Simulation summary

OH-terminated α-quartz SiO2(0001) (9.7 geminal silanols/nm²), etch step (*O)2SiF(OH) + H2O(g) → (*O)SiF(OH)2 + *OH (H2O breaking the Si-O back bond), 1.44 nm² cell | HSE06-D3(BJ)//r2SCAN+rVV10 (remark: r2SCAN+rVV10 missed its lab check on barriers; a higher saddle may lie on the way) | activation barrier (from the adsorbed state): 1.64 eV | transition-state energy (relative to the separated reactants): 1.12 eV | reverse barrier: 1.11 eV
Si(100)-(2×1), with one H on each dimer atom, reaction RuCpEt(CO)2 → Ru(C5H5)(CO)2* + Et* (opening one of the surface's Si-Si bonds; RuCpEt(CO)2 = dicarbonyl(cyclopentadienyl)(ethyl)ruthenium), 1.18 nm² cell | r2SCAN+rVV10 (remark: this method missed its lab check on barriers) | activation barrier (from the adsorbed state): 2.15 eV | transition-state energy (relative to the separated reactants): 1.64 eV
amorphous Si3N4 with surface densities of 4.3 NH2 and 4.3 NH per nm², reaction ZrCl4 → ZrCl3* + Cl*, 1.16 nm² cell | ωB97M-V//r2SCAN+rVV10 (remark: r2SCAN+rVV10 missed its lab check on barriers; its edge-sharing tetrahedra may be unusually reactive; one patch of a glass that a learned potential made; the slab has a lower form) | activation barrier (from the adsorbed state): 1.39 eV | transition-state energy (relative to the separated reactants): -0.89 eV
hydrogen-terminated Si(001)-2×1 surface with one germanium atom just beneath the reaction site, reaction GeH4(g) + H* → GeH3* + H2(g) (exchange with a surface group; the molecule's Ge atom gives one of its own H atoms to the leaving group, and takes the surface's) at a surface Si atom, 2.36 nm² cell | ωB97M-V//r2SCAN+rVV10 with a CCSD(T) cluster correction (remark: not checked against measurements; a lower path may exist) | activation barrier (from the adsorbed state): 2.24 eV | transition-state energy (relative to the separated reactants): 1.97 eV | reverse barrier (from the adsorbed products): 2.33 eV | overall barrier (largest rise from any state to a later one, desorption included): 2.24 eV
a-HfO2 (6.7 OH/nm²), reaction O-H* + Ru(cymene)(chd) → O-Ru(cymene)(chd·H)* (Ru(cymene)(chd) = (1,3-cyclohexadiene)(p-cymene)ruthenium), 1.19 nm² cell | optB88-vdW//r2SCAN+rVV10 (remark: r2SCAN+rVV10 missed its lab check on barriers; a lower path may exist; one patch of a glass that a learned potential made) | activation barrier (from the adsorbed state): 1.12 eV | transition-state energy (relative to the separated reactants): -0.48 eV